{"formula": "PtCu6Au", "sg": "P4/mmm, #123", "xc": "DFT-r2SCAN", "reflectance (450 nm) [%]": 58, "reflectance (550 nm) [%]": 64, "reflectance (633 nm) [%]": 69, "reflectance (650 nm) [%]": 70}
{"formula": "Ca3BiN", "sg": "P63/mmc", "xc": "r²SCAN+rVV10", "elastic constant (C11) [GPa]": 90.6, "elastic constant (C12) [GPa]": 20.6, "elastic constant (C13) [GPa]": 8.5, "elastic constant (C33) [GPa]": 121, "elastic constant (C44) [GPa]": 9.4}
{"formula": "BaIn4Ga3", "sg": "P4/mmm, #123", "xc": "DFT-r2SCAN", "colour CIELAB (L*)": 84, "colour CIELAB (a*)": 0.00, "colour CIELAB (b*)": -4, "colour CIELAB (C*)": 4}
{"formula": "Co2F5", "sg": "P-1, #2", "xc": "r²SCAN+U", "mean Bader basin volume (Co) [Å³]": 8.2, "mean Bader basin volume (F) [Å³]": 12.9}
{"formula": "Mg5Rh4Pt", "sg": "P4/mmm", "xc": "DFT-r2SCAN", "bulk modulus [GPa]": 130}
{"formula": "NaAgMnI4", "sg": "I-4, #82", "xc": "r²SCAN+U+rVV10 shifted to the HSE06 gap", "refractive index at long wavelengths": 1.94, "electronic permittivity": 3.76, "refractive index at 589 nm": 2.00, "birefringence at long wavelengths": 0.010, "birefringence at 589 nm": 0.009, "Abbe number": 20}
{"formula": "ScMgNiCu", "sg": "F-43m, #216", "xc": "DFT-r2SCAN", "colour CIELAB (L*)": 75, "colour CIELAB (a*)": 5, "colour CIELAB (b*)": 4, "colour CIELAB (C*)": 6}
{"formula": "Mn2PdI6", "sg": "P-31m, #162", "xc": "r²SCAN+U+rVV10", "nearest neighbours (Pd–I) [Å]": 2.85, "nearest neighbours (Mn–I) [Å]": 2.90}
{"formula": "Bi2Se2S", "sg": "Immm, #71", "xc": "r²SCAN+rVV10", "electrons per atom (filled shells, Bi 6s)": 2.0, "band centre from the valence band top (filled shells, Bi 6s) [eV]": -10.32, "electrons per atom (filled shells, Bi 6p)": 2.2, "electrons per atom (filled shells, Se 4p)": 4.5, "band centre from the valence band top (filled shells, Se 4p) [eV]": -2.22, "electrons per atom (filled shells, S 3p)": 4.7}
{"formula": "Rb3VBr7", "sg": "Cm", "xc": "r²SCAN+U+rVV10", "electron mass (along a) [m_e]": 1.6, "electron mass (along b) [m_e]": 2.0, "electron mass (normal to the ab plane) [m_e]": 40}
{"formula": "Sr4Ag3Bi8", "sg": "P-4m2", "xc": "r²SCAN+rVV10", "colour CIELAB (L*)": 77, "colour CIELAB (a*)": 12, "colour CIELAB (b*)": 37, "colour CIELAB (C*)": 38}
{"formula": "CuPd5Se8", "sg": "F-43m, #216", "xc": "DFT-r2SCAN", "volume [Å³ per atom]": 21}